| compound | space group | system | theory | remark | result |
|---|---|---|---|---|---|
| gaseous RhMe2 | - | name: dimethylrhodium | binary-encounter-Bethe (BEB) theory on G0W0 levels//ωB97X-D3(BJ) | not checked against measurements | total electron-impact ionization cross section at 70 eV 14.7 Å²; total electron-impact ionization cross section at 100 eV 14.2 Å²; total electron-impact ionization cross section at 200 eV 11.3 Å²; total electron-impact ionization cross section at 500 eV 6.64 Å²; total electron-impact ionization cross section at 1000 eV 4.03 Å² |
| SiO₂ on (001)-oriented Si₀.₇₅Ge₀.₂₅ strained to match the silicon lattice | - | Si atom (bonded to 4 O at 1.60 to 1.65 Å; 4.8 Å from the defect's centre; 3.0 Å into the amorphous SiO2 from the interface) at interstitial H (charge +1; 4.8 Å into the amorphous SiO2 from the interface) in a stack | HSE06 ΔSCF | atoms' shifts narrowly missed their lab check; one small model of the interface; the alloy is an ordered stand-in; the frozen core made Si's shifts 12% too large in test molecules; includes this model's interface dipole | core-level Si 2p binding-energy shift (relative to the mean line inside the Si0.75Ge0.25 without the defect) 4.56 eV |
| association complex formed by PtF₆ and SiH₂Cl₂ in the gas phase before they exchange ligands to yield PtHF₅ and SiHCl₂F | - | on the triplet surface | ωB97X-D3(BJ) | - | Si-F distance (bond that the reaction forms) 3.14 Å; Si-F Mayer bond order (bond that the reaction forms) 0.00 |
| chlorinated rutile TiO2(110), with 2.6 terminal Cl and 2.6 bridging Cl per nm² | - | recoil ejection of Cl from the surface, kick along the outward normal to the Cl atom, which has 1 Cl-Ti bond to the surface and is outermost, 1.15 nm² cell at 0 K, one trajectory after a recoil of 4.646 eV | r2SCAN molecular dynamics | - | magnetic moment within the Cl's atomic spheres (at 10.49 fs) 0.00 μB; magnetic moment within the Cl's atomic spheres (at 23.58 fs) 0.00 μB; magnetic moment within the Cl's atomic spheres (at 40.05 fs) 0.00 μB; magnetic moment within the Cl's atomic spheres (at 58.05 fs) 0.32 μB; magnetic moment within the Cl's atomic spheres (at 82.05 fs) 0.42 μB |
| ordered Hf₀.₅Zr₀.₅O₂ | Pc, monoclinic | tungsten–hydrogen complex (W_Hf–Hᵢ), total spin moment of 2 μB in the -1 charge state and 1 μB in the -2 charge state, with a metastable structure in the -1 charge state | DD-r2SCAN | from an extrapolated curve; such barriers missed their lab check, and real ones can be far lower | classical capture barrier from the configuration-coordinate curves (electron capture at charge -1) 0.00 eV |
| GeSe (amorphous) | - | reaction Ge-Ge + H2 → Ge-H + H-Ge of one molecule with one Ge-Ge bond, at one 2.52 Å bond picked as typical, with the attacked Ge bonded to 4 Ge, and the leaving Ge to 2 Se and 2 Ge at angles of 85°, 114° and 120° to the bond | rev-vdW-DF2 on r2SCAN+rVV10 geometries | the same calculation in r2SCAN+rVV10 missed its lab check on reaction energies; a learned potential made the glass; other bonds change too | reaction energy (from the free gas and the empty glass, negative if favourable) 0.80 eV |
| baddeleyite-type HfO₂ | - | vacancy–hydrogen complex (V_Hf–Hᵢ), total spin moment of 0 μB in the -1 charge state and 1 μB in the -2 charge state, with a metastable structure in the -2 charge state | HSE06 + one-dimensional multiphonon theory | one charge is never the lowest (negative U); the carrier changes its orbital on the way; one vibration describes it poorly; from an extrapolated curve; such values missed their lab check badly, and real capture can be far faster | direct multiphonon capture cross-section at 300 K (electron capture at charge -1) 1.1e-19 cm²; direct multiphonon capture cross-section at 150 K (electron capture at charge -1) 2.6e-20 cm²; direct multiphonon capture cross-section at 450 K (electron capture at charge -1) 2.4e-19 cm²; direct multiphonon capture coefficient at 300 K (electron capture at charge -1) 1.1e-12 cm³/s; activation energy of the capture cross-section near 300 K (electron capture at charge -1) 0.05 eV |
| C-type Y₂O₃ | - | nitrogen–vacancy complex (N_O–V_Y), charge +1, C1 symmetry, local vibrational mode: the 3rd highest of 3 found about its light atoms | DFT (r2SCAN) | its lab check passed, but had no case like this; the defect has a further local mode, which wasn't calculated; may lie within the host's longitudinal optical band | isotope shift of the harmonic wavenumber (¹⁵N in place of ¹⁴N at the defect's N) -2.5 cm-1 |
| cubic indium arsenide InAs | F4̄3m, cubic | uniaxial deformation normal to the (100) planes, Poisson effect suppressed | DFT (r2SCAN) | - | volume change (at 36% tensile strain) 36.0 %; volume change (at 39% tensile strain) 39.0 %; volume change (at 42% tensile strain) 42.0 %; volume change (at 45% tensile strain) 45.0 % |
| non-crystalline Ga-Zn oxide of metal composition Ga:Zn = 1:5 | - | Zn atom (bonded to 4 O; 3.64 Å from the defect) at interstitial H (charge +1; as a hydroxyl; nearest metals Zn at 2.3 Å, Zn at 2.5 Å, Zn at 2.5 Å, Zn at 2.6 Å and Zn at 2.7 Å) | DFT (r2SCAN) | such values missed their lab check; a learned potential made the glass; the sign means little, as η is near 1 | quadrupole coupling C_Q of ⁶⁷Zn -16.0 MHz; field-gradient asymmetry η 0.95 |
| H diffusion toward the bulk at the Mo/Si-terminated (110) face of MoSi₂ in its tetragonal form | - | weakest-bound adatom at 9.3 H/nm² coverage (5 per cell), other adatoms staying on the surface, most stable site within 2.15 Å of the surface → most stable site at 2.15–4.3 Å depth, tunneling neglected | BEEF-vdW + harmonic transition-state theory on rescaled rev-vdW-DF2 geometries and vibrations | not checked against measurements | log10 of the rate constant in s⁻¹ (200 °C) 6.5; log10 of the rate constant in s⁻¹ (300 °C) 7.7; log10 of the rate constant in s⁻¹ (400 °C) 8.5 |
| GaN(0001), with three Cl for every four top Ga atoms | - | recoil ejection of Ga from the surface, kick along the outward normal to the Ga atom, which has 3 Ga-N and 2 Ga-Cl bonds to the surface and lies 2.12 Å below the highest atom, 1.05 nm² cell at 0 K, one trajectory after a recoil of 7.093 eV, the departing fragment being the kicked atoms with any ligands that hung on them, less any that have broken away | r2SCAN molecular dynamics | may be off, as the trajectory didn't conserve energy well | force pulling the departing fragment back (at 219.34 fs) 0.38 eV/Å; force pulling the departing fragment back (at 373.72 fs) -1.09 eV/Å; force pulling the departing fragment back (at 424.24 fs) 1.80 eV/Å; force pulling the departing fragment back (at 488.8 fs) -0.69 eV/Å |
| hydroxyl-terminated α-Al₂O₃(0001) (15.3 μ-OH/nm²) | - | band of the antisymmetric Ru-C stretch of C bonded to O and Ru (mixed with the skeletal bend at Ru bonded to six C and O; one mode per cell) at the reacting site after the step Ru(chd)(CO)3 → Ru(chd)(CO)2* + CO (chd = 1,3-cyclohexadiene), in-plane cell area of 1.4 nm² | DFT-PBEsol | the product may have lower forms | mean length of the stretching bonds 1.869 Å |
| Zn/Zr co-substituted GaN in the layered hexagonal phase, kept flat, with cation-site fractions of 16.7% and 16.7%, respectively | - | epitaxially strained to the (0001) plane of the wurtzite phase at 0% biaxial strain, single Ga₃₂Zn₈Zr₈N₄₈ SQS | DFT (r2SCAN) | the same calculation in HSE06 missed its lab check | calculated band gap (counting any defect levels) 1.79 eV |
| the aqueous cleavage of the Ge-O bond of Ge(OH)F2-OSiH3 (a cluster model of SiGe's oxide) by H2O2 (keeping its O-O bond) | - | 3 further explicit waters, etchant at 1 mol/L, associative path | LC-ωPBE-D3(BJ)/SMD//B3LYP-D4 | this method missed its lab check; no saddle was found, so a constrained structure stands in for it; in ωB97M-V/SMD it lies below a neighboring minimum, so is no barrier from that side | Gibbs energy of the first transition state relative to the separated reactants (Ge-O forms, 25 °C) 25.8 kJ/mol |
| Cl-doped ZnTe (F-43m, 6.25% of Te sites substituted, 1.1×10²¹ cm⁻³) | - | without spin-orbit coupling, r2SCAN+rVV10 cell size and shape kept as before doping, periodically spaced neutral dopants | TASK on r2SCAN geometries | not checked against measurements | Fermi level above the conduction band edge (undoped host with as many electrons in rigid bands) 0.592 eV; density of states at the Fermi level (undoped host with as many electrons in rigid bands) 6.2e+21 per eV per cm³ |
| HfSSe/HfS₂ van der Waals bilayer midway between AbC AbC and AbC BcA stacking, upper HfSSe layer with S facing HfS₂, Se facing vacuum and Hf in between | - | site order bottom to top, uppercase = anion, coherently strained layers | rev-vdW-DF2 | not checked against measurements | electrostatic potential step (vacuum above minus below) -2.8 mV |
| Si(100)-(2×1) with 0.5 ML NH₂ and 0.5 ML H (one of each on every dimer, NH₂ all on one side of the row) | - | band of the Si-N stretch of NH2 bonded to Si (2 modes per cell) at the reacting site before the step N-H* + Hf(NEtMe)4 → N-Hf(NEtMe)3* + HNEtMe, in-plane cell area of 1.2 nm² | DFT-PBEsol | - | mean length of the stretching bonds 1.751 Å |
| 4H-SiC | - | titanium–oxygen complex (Ti_Si–Oᵢ), 4H polytype, charge -1, spin 1/2, on the quasi-cubic site of Si, about Cs symmetry, nucleus: C with 4 Si at 1.86 to 1.92 Å, 4.7 Å from the atom with the most spin | hybrid DFT (HSE06) | this charge is never the stable one; sensitive to the k-mesh | isotropic ¹³C hyperfine coupling a 24.5 MHz; axial ¹³C hyperfine coupling b (A∥ = a + 2b) 0.97 MHz; net spin on the atom (in its Voronoi cell) 0.012 electrons; net s spin on the atom (in its PAW sphere) 0.003 electrons; net p spin on the atom (in its PAW sphere) 0.005 electrons |
| H diffusion within the Σ5 symmetric tilt grain boundary with (310) boundary plane and [001] tilt axis in fcc Au | - | - | RPBE | the same calculation in r2SCAN missed its lab check | energy of the substitutional H above the most stable state of H there 0.01 eV; energy of the interstitial H above the most stable state of H there 0.00 eV |
| In₂O₃ (amorphous) | - | reaction In-O + CH3OH → In-OCH3 + H-O of one molecule with one In-O bond, molecule-free reference at a typical 2.19 Å bond, attacked In 6-fold coordinated by O, leaving O bound to 4 In at 97°, 98° and 99° to the bond | r2SCAN+rVV10 | a learned potential made the glass | Bader charge of the attacked In 1.93 e; Bader charge of the leaving O -1.27 e |
| aqueous-phase F⁻ + Si(OH)₃-Si(OH)₃ step cleaving the Si-Si bond (cluster representation of silicon) | - | 3 additional explicit water molecules, 1 M etchant, associative mechanism | ωB97M-V/SMD//B3LYP-D4 | this method missed its lab check | Gibbs energy of the reactant complex relative to the separated reactants (25 °C) 2.5 kJ/mol; Gibbs energy of the first transition state relative to the separated reactants (Si-F forms, 25 °C) 24.2 kJ/mol; Gibbs energy of the first intermediate relative to the separated reactants (adduct, 25 °C) 18.5 kJ/mol; Gibbs energy of the second transition state relative to the separated reactants (Si-Si breaks, 25 °C) 61.9 kJ/mol; Gibbs energy of the second intermediate relative to the separated reactants (with the bond broken and a new group on the center, 25 °C) 33.5 kJ/mol; Gibbs energy of the product complex relative to the separated reactants (25 °C) -121.6 kJ/mol |
| Sr/Hf co-doped CaTiO₃ perovskite (1 Sr replacing Ca and 1 Hf replacing Ti per 8 f.u.) | - | single stress-free SQS cell, P1 | DFT-PBEsol | not checked against measurements | lowest zone-center optical phonon (40-atom cell, no LO-TO splitting) 69 cm-1; highest zone-center optical phonon (40-atom cell, no LO-TO splitting) 812 cm-1 |
| (010) 180° domain wall in orthorhombic Pca21 Hf₀.₇₅₀Ti₀.₂₅₀O₂ | - | tetragonal pattern flipped at the wall, polar layers unshifted, local structure as in the Pbca phase, one random solid-solution snapshot, N = 168 sites | HSE06 on r2SCAN+rVV10 geometries | not checked against measurements | wall energy 23 mJ/m² |